Q: What does harmonic transition-state theory on optB88-vdW//rev-vdW-DF2 give for the Langmuir–Hinshelwood step H<sub>2</sub>O* + I* → HI* + OH* on the Si termination of RhSi(011) (structure type MnP, lattice constants b < a < c) (remark: the same calculation in rev-vdW-DF2 missed its lab check on barriers; the saddle is mainly another motion than the bond's breaking)?
A: The log10 of the backward rate constant in s⁻¹ (300 °C, per site at unit coverages) is 11.3.

Task: estimate the harmonic transition-state theory on r2SCAN+rVV10//rev-vdW-DF2 result for splitting of chemisorbed SiBr<sub>2</sub>I<sub>2</sub> into adsorbed SiBr<sub>2</sub>I and an iodine adatom on Si-terminated MoSi<sub>2</sub>(112) with the tetragonal structure (remark: the same calculation in rev-vdW-DF2 missed its lab check on barriers).
Answer: log10 of the backward rate constant in s⁻¹ (300 °C, per site at unit coverages) 1.4 and log10 of the reaction probability per collision from the gas (300 °C) 0.0

Q: What does harmonic transition-state theory on r2SCAN+rVV10//rev-vdW-DF2 give for SiH<sub>4</sub>* + Cl* → SiH<sub>3</sub>* + HCl* on Rh(111) (4.0 Cl/nm² precoverage) (1.01 nm² cell) (remark: the same calculation in rev-vdW-DF2 missed its lab check on clean surfaces' barriers; an adsorbed state may be short-lived; the saddle has no imaginary mode on a rigid slab; a lower path, on which other bonds change too, may exist; DFT didn't follow the whole path; the slab's lower magnetic state isn't used)?
A: The log10 of the backward rate constant in s⁻¹ (300 °C, per site at unit coverages) is 1.5.

Task: estimate the harmonic transition-state theory on optB88-vdW//rev-vdW-DF2 result for C<sub>2</sub>H<sub>2</sub>* → CHC* + H* on Al-terminated θ-CuAl<sub>2</sub>(001) with 13.7 O/nm² preadsorbed (1.46 nm² cell) (remark: the same calculation in rev-vdW-DF2 missed its lab check on clean surfaces' barriers; the surface itself rearranges; the layer rearranges into a lower form than its reference; the layer has a lower arrangement that the search missed; counts from the reactant's rearranged layer; may include a further rebuilding of the surface).
Answer: log10 of the backward rate constant in s⁻¹ (300 °C, per site at unit coverages) -8.2

Q: What does harmonic transition-state theory on r2SCAN+rVV10//rev-vdW-DF2 give for MoF* → Mo* + F* on C-precovered Mo(110) (8.9 C/nm²) (1.12 nm² cell) (remark: the same calculation in rev-vdW-DF2 missed its lab check on clean surfaces' barriers; the surface itself rearranges; the layer rearranges into a lower form than its reference; the layer has a lower arrangement that the search missed; the barrier may be too high, as the path starts above the reactants' lowest state; the layer rearranges into a higher form than its reference, and a lower one may exist; may include a further rebuilding of the surface; the barrier may be too low, as DFT didn't follow the whole path)?
A: The log10 of the backward rate constant in s⁻¹ (300 °C, per site at unit coverages) is 1.0.

Q: What does harmonic transition-state theory on optB88-vdW//rev-vdW-DF2 give for SiICH2CHCH2(ads) → SiCH2CHCH2(ads) + I(ads) on NiSi(111) with mixed Ni/Si termination (remark: the same calculation in rev-vdW-DF2 missed its lab check on barriers; a pose that displaces a surface atom is lower; the saddle has no imaginary mode on a rigid slab; the surface itself rearranges)?
A: The log10 of the backward rate constant in s⁻¹ (300 °C, per site at unit coverages) is 11.0.

Q: What does harmonic transition-state theory on r2SCAN+rVV10//rev-vdW-DF2 give for NbCl<sub>4</sub>(ads) → NbCl<sub>3</sub>(ads) + Cl(ads) on Si-terminated NbSi<sub>2</sub>(10-12) (remark: the same calculation in rev-vdW-DF2 missed its lab check on barriers; the surface itself rearranges; the saddle is mainly another motion than the bond's breaking)?
A: The log10 of the backward rate constant in s⁻¹ (300 °C, per site at unit coverages) is 2.7.

Q: What does harmonic transition-state theory on rev-vdW-DF2 give for the reaction TiI4* + Si* → TiI3* + SiI* on Si/Ti-terminated C54-TiSi2(131) (axes a < b < c) (remark: this method missed its lab check on barriers; the surface itself rearranges; close to its periodic image, so may depend on the cell's size)?
A: The log10 of the backward rate constant in s⁻¹ (300 °C, per site at unit coverages) is 7.5.